Calculated properties

Sr4CaB3N6 (Im-3m) was studied in DFT-r2SCAN, where its lattice constant a equals 7.614 Å.
Within DFT-r2SCAN, tetragonal AuZnZr2 (No. 139) is found to have a lattice constant a of 4.281 Å and a lattice constant c of 8.245 Å.
Within DFT-HSE06, substitutional bromine on the oxygen site in zircon-type LuO4V (No. 141) (1 out of 24) is found to have a lattice constant a of 7.104 Å, a lattice constant c of 6.307 Å, a mean distance from the doped site to its nearest neighbour of 2.346 Å and a change in volume per atom of 3.528 %.
monoclinic HgS (No. 5) was studied in DFT-PBEsol, where its lattice constant a equals 7.175 Å, its lattice constant b equals 4.143 Å, its lattice constant c equals 9.415 Å, its density equals 8.281 g/cm³, its mean distance to the nearest neighbour equals 2.397 Å and its mean distance from S to its 4 nearest neighbours equals 2.718 Å. Experiment gives HgS (phase not stated) a density of 8.1 g/cm³.
tetragonal Ag2GaInTe4 (No. 121) was studied in DFT-r2SCAN, where its lattice constant a equals 6.294 Å and its lattice constant c equals 13.06 Å.
Within DFT-r2SCAN, substitutional copper on the indium site in cubic InTe (No. 225) (1 out of 16) is found to have a lattice constant a of 6.184 Å, a mean distance from the doped site to its 6 nearest neighbours of 2.935 Å and a change in volume per atom of -2.120 %.
Within DFT-r2SCAN, Ag substituting for Hg in HgGeF6 (R-3) (1 in 4) is found to have a lattice constant a of 5.090 Å, a lattice constant c of 14.18 Å, a mean distance from the doped site to its 6 nearest neighbours of 2.237 Å and a change in volume per atom of -1.061 %.
Substitutional copper on the zinc site in hexagonal ordered Mg2.5Zn0.5Ga (No. 194) (1 out of 6) was studied in DFT-r2SCAN, where its lattice constant a equals 4.605 Å, its lattice constant c equals 17.53 Å, its mean distance from the doped site to its 5 nearest neighbours equals 2.530 Å and its change in volume per atom equals -0.627 %.
Within DFT-r2SCAN, tetragonal AuInRh2 (No. 123) is found to have a lattice constant a of 4.412 Å and a lattice constant c of 3.301 Å.
Substitutional mercury on the gallium site in a sheet of GaInSTe (1 out of 9) was studied in DFT-r2SCAN, where its lattice constant a equals 3.936 Å, its height between the outermost atoms equals 5.394 Å, its mean distance from the doped site to its 4 nearest neighbours equals 2.740 Å and its change in area per atom equals -1.593 %.
P substituting for N in Sc3N2 (P-3m1) (1 in 14) was studied in DFT-r2SCAN, where its lattice constant a equals 3.251 Å, its lattice constant c equals 7.974 Å, its mean distance from the doped site to its 6 nearest neighbours equals 2.448 Å and its change in volume per atom equals 3.186 %.
Within DFT-r2SCAN, orthorhombic CuHf4Pd (No. 65) is found to have a lattice constant a of 4.493 Å, a lattice constant b of 11.27 Å and a lattice constant c of 4.493 Å.
Within DFT-r2SCAN, substitutional aluminum on the gallium site in hexagonal Fe3GaTa2 (No. 194) (1 out of 6) is found to have a lattice constant a of 4.839 Å, a lattice constant c of 8.030 Å, a mean distance from the doped site to its 6 nearest neighbours of 2.469 Å and a change in volume per atom of 0.065 %.
tetragonal Nb5Ru (No. 123) was studied in DFT-r2SCAN, where its lattice constant a equals 3.241 Å and its lattice constant c equals 9.819 Å.
Within DFT-r2SCAN, As substituting for P in SrMgPd5P2 (P4/mmm) (1 in 8) is found to have a lattice constant a of 4.189 Å, a lattice constant c of 8.456 Å, a mean distance from the doped site to its 5 nearest neighbours of 2.482 Å and a change in volume per atom of 0.992 %.
Y3SbO7 (Cmcm) was studied in DFT-HSE06, where its lattice constant a equals 7.410 Å, its lattice constant b equals 10.47 Å and its lattice constant c equals 7.443 Å.
trigonal Pt2RhRu5 (No. 156) was studied in DFT-r2SCAN, where its lattice constant a equals 2.719 Å, its lattice constant c equals 17.51 Å, its density equals 14.79 g/cm³, its mean distance to the nearest neighbour equals 2.632 Å and its shortest distance between two atoms equals 2.569 Å.
Cu substituting for Co in W2RhCo (I4/mmm) (1 in 8) was studied in DFT-r2SCAN, where its lattice constant a equals 3.790 Å, its lattice constant c equals 7.707 Å, its mean distance from the doped site to its 12 nearest neighbours equals 2.712 Å and its change in volume per atom equals 0.369 %.
orthorhombic Pt2Si3Y3 (No. 63) was studied in DFT-r2SCAN, where its lattice constant a equals 4.267 Å, its lattice constant b equals 10.34 Å, its lattice constant c equals 14.21 Å, its density equals 7.857 g/cm³, its mean distance to the nearest neighbour equals 2.667 Å and its shortest distance between two atoms equals 2.472 Å.
Within DFT-r2SCAN, triclinic P3Ru (No. 2) is found to have a lattice constant a of 5.895 Å, a lattice constant b of 5.954 Å and a lattice constant c of 8.118 Å.
orthorhombic Ga8MnY2 (No. 65) was studied in DFT-PBEsol, where its lattice constant a equals 5.909 Å, its lattice constant b equals 5.921 Å and its lattice constant c equals 11.11 Å.
Within DFT-r2SCAN, substitutional iron on the iridium site (4-fold site) in orthorhombic Ca2Ir3PtSi4 (No. 21) (1 out of 9) is found to have a lattice constant a of 5.742 Å, a lattice constant b of 5.755 Å, a lattice constant c of 10.11 Å, a mean distance from the doped site to its 4 nearest neighbours of 2.356 Å and a change in volume per atom of -0.722 %.
orthorhombic LaNi4Ti7 (No. 44) (long dopant–dopant distance) was studied in DFT-r2SCAN, where its lattice constant a equals 8.153 Å, its lattice constant b equals 8.154 Å, its lattice constant c equals 11.47 Å and its shortest distance between the two La atoms equals 4.982 Å.
Within DFT-PBEsol, cubic AlCoFe2 (No. 216) is found to have a lattice constant a of 5.626 Å, a density of 7.370 g/cm³, a mean distance to the nearest neighbour of 2.436 Å and a shortest distance between two atoms of 2.436 Å.